Computed values

Crystal	Symmetry	Functional	E_f [eV per atom]
tetragonal Au1 Ge1 Y1 Zn2	#107	PET-OMat-S (machine-learned potential)	-0.6